We ran r2SCAN on the Σ83 (992)[1-10] symmetric tilt grain boundary in bcc W and found that its radius of the largest interstitial hole, to the nearest nucleus is 2.13 Å. When the etch step H2O2(g) → H2O (near the surface, with no covalent bond to it) + O (on the site's neighbour Si and a further Ge), with the surface's Si-Ge parted (the first reaction of H2O2 near the Si-Si back bond of (*Ge)(*GeH)(*Si)SiH) on H/Si0.5Ge0.5(100)-(2×1) at a coverage of one H on each dimer atom (at a site with one Si that starts bonded to Si at 2.36, Si at 2.36, Si at 2.39 and Ge at 2.41 Å, 1.22 nm² cell) is calculated with HSE06-D3(BJ)//r2SCAN+rVV10 (remark: r2SCAN+rVV10 missed its lab check on barriers; another bond may react more easily; one random arrangement of the alloy), the activation barrier relative to the adsorbed reactants is 1.12 eV, the transition-state energy minus the sum of the isolated reactant energies is 0.85 eV, the reverse barrier is 4.91 eV and the largest energy rise from any state to a later one on the reaction profile (overall barrier) is 1.12 eV. When the band of the Si-N stretch of N bonded to Hf and two Si (mixed with the Hf-N stretch of N bonded to Hf and two Si; skeletal bend at Si bonded to four N; one mode per cell) at the reacting site after the step Hf(NEtMe)4 → Hf(NEtMe)3* + NEtMe* on β-Si3N4(0001) with no adsorbed species (lateral cell size 1.5 nm²) is calculated with r2SCAN+rVV10 (remark: not checked against measurements; the product may have lower forms; less sure, as it couples to atoms that were held), the I_IR per cell (E ⊥ surface) is 70 km/mol. We ran r2SCAN + T-matrix and Boltzmann transport on the P_C defect in 4H-carborundum (4H polytype, quasicubic carbon site, +1 charge state, defect density 1 × 10²⁰ cm⁻³, without phonon-electron scattering) (remark: this method missed its lab check on dopants that give free carriers; the defect's scattering is probably a little low) and found that its average rate of phonon scattering by defects at 2 THz from bond-stiffness changes alone is 0.023 ns⁻¹, its average rate of phonon scattering by defects at 3 THz from bond-stiffness changes alone is 0.13 ns⁻¹, its average rate of phonon scattering by defects at 4 THz from bond-stiffness changes alone is 0.47 ns⁻¹, its average rate of phonon scattering by defects at 6 THz from bond-stiffness changes alone is 3.6 ns⁻¹, its average rate of phonon scattering by defects at 8 THz from bond-stiffness changes alone is 52 ns⁻¹ and its average rate of phonon scattering by defects at 12 THz from bond-stiffness changes alone is 56 ns⁻¹.